| crystal | symmetry | method | result |
|---|---|---|---|
| CaCo<sub>2</sub>O<sub>10</sub>P<sub>2</sub> | Fddd | r2SCAN+U | V<sub>zz</sub>(Ca) -3.83 ×10²¹ V/m²; electric field gradient asymmetry η at the calcium nucleus 0.67; size of the Ca NMR quadrupolar coupling C<sub>Q</sub> 3.78 MHz; position of the highest-frequency peak in the calcium NQR spectrum 0.771 MHz; V<sub>zz</sub>(Co) -12.9 ×10²¹ V/m²; electric field gradient asymmetry η at the cobalt nucleus 0.85 |
| InNb<sub>3</sub>Ti | C2/m | r²SCAN | V<sub>zz</sub>(Ti) 3.29 ×10²¹ V/m²; electric field gradient asymmetry η at the titanium nucleus 0.62; size of the Ti NMR quadrupolar coupling C<sub>Q</sub> 19.6 MHz; position of the highest-frequency peak in the titanium NQR spectrum 4.04 MHz |
| RhTa<sub>2</sub>Ti | P4mm | r²SCAN | V<sub>zz</sub>(Ti) 0.50 ×10²¹ V/m²; electric field gradient asymmetry η at the titanium nucleus 0.00; size of the Ti NMR quadrupolar coupling C<sub>Q</sub> 3.01 MHz; position of the highest-frequency peak in the titanium NQR spectrum 0.644 MHz; V<sub>zz</sub>(Rh) -9.59 ×10²¹ V/m²; electric field gradient asymmetry η at the rhodium nucleus 0.00 |
| AcNaTe<sub>2</sub> | R-3m | r2SCAN+rVV10 | V<sub>zz</sub>(Na) 0.062 ×10²¹ V/m²; electric field gradient asymmetry η at the sodium nucleus 0.00; size of the Na NMR quadrupolar coupling C<sub>Q</sub> 0.156 MHz; position of the highest-frequency peak in the sodium NQR spectrum 0.078 MHz; V<sub>zz</sub>(Ac) 3.47 ×10²¹ V/m²; electric field gradient asymmetry η at the actinium nucleus 0.00 |
| SrAg2As2 | I4/mmm | r²SCAN | V<sub>zz</sub>(Sr) 0.62 ×10²¹ V/m²; electric field gradient asymmetry η at the strontium nucleus 0.00; size of the Sr NMR quadrupolar coupling C<sub>Q</sub> 4.58 MHz; position of the highest-frequency peak in the strontium NQR spectrum 0.763 MHz; V<sub>zz</sub>(Ag) -1.54 ×10²¹ V/m²; electric field gradient asymmetry η at the silver nucleus 0.00 |
| Br<sub>7</sub>PoSb<sub>3</sub> | Cm | r2SCAN+rVV10 | V<sub>zz</sub>(Po) 26.4 ×10²¹ V/m²; electric field gradient asymmetry η at the polonium nucleus 0.38 |
| Ni<sub>4</sub>Sc<sub>11</sub>Zn<sub>9</sub> | Cmmm | r²SCAN | V<sub>zz</sub>(Ni) 7.24 ×10²¹ V/m²; electric field gradient asymmetry η at the nickel nucleus 0.62; size of the Ni NMR quadrupolar coupling C<sub>Q</sub> 28.4 MHz; position of the highest-frequency peak in the nickel NQR spectrum 15.1 MHz |
| AsCdPSi | I2<sub>1</sub>2<sub>1</sub>2<sub>1</sub> | r²SCAN | V<sub>zz</sub>(Cd) 6.21 ×10²¹ V/m²; electric field gradient asymmetry η at the cadmium nucleus 0.29; V<sub>zz</sub>(Si) -0.20 ×10²¹ V/m²; electric field gradient asymmetry η at the silicon nucleus 0.67; V<sub>zz</sub>(As) -12.4 ×10²¹ V/m²; electric field gradient asymmetry η at the arsenic nucleus 0.89 |
| Au<sub>5</sub>CuZn<sub>4</sub> | P4/mmm | r²SCAN | V<sub>zz</sub>(Cu) 0.70 ×10²¹ V/m²; electric field gradient asymmetry η at the copper nucleus 0.00; size of the Cu NMR quadrupolar coupling C<sub>Q</sub> 3.75 MHz; position of the highest-frequency peak in the copper NQR spectrum 1.87 MHz |
| BaO<sub>6</sub>PbSi<sub>2</sub> | Cmcm | r²SCAN | V<sub>zz</sub>(Ba) -9.68 ×10²¹ V/m²; electric field gradient asymmetry η at the barium nucleus 0.08; size of the Ba NMR quadrupolar coupling C<sub>Q</sub> 55.3 MHz; position of the highest-frequency peak in the barium NQR spectrum 27.7 MHz; V<sub>zz</sub>(Pb) -10.4 ×10²¹ V/m²; electric field gradient asymmetry η at the lead nucleus 0.03 |
| TaNi2Se6 | C2/m | r2SCAN+rVV10 | V<sub>zz</sub>(Ni) 1.98 ×10²¹ V/m²; electric field gradient asymmetry η at the nickel nucleus 0.46; size of the Ni NMR quadrupolar coupling C<sub>Q</sub> 7.77 MHz; position of the highest-frequency peak in the nickel NQR spectrum 4.02 MHz; V<sub>zz</sub>(Ta) 12.7 ×10²¹ V/m²; electric field gradient asymmetry η at the tantalum nucleus 0.73 |
| Cu<sub>6</sub>F<sub>11</sub>MgO | P1 | r2SCAN+U | V<sub>zz</sub>(Mg) 1.17 ×10²¹ V/m²; electric field gradient asymmetry η at the magnesium nucleus 0.94; size of the Mg NMR quadrupolar coupling C<sub>Q</sub> 5.63 MHz; position of the highest-frequency peak in the magnesium NQR spectrum 1.50 MHz; V<sub>zz</sub>(O) -5.48 ×10²¹ V/m²; electric field gradient asymmetry η at the oxygen nucleus 0.64 |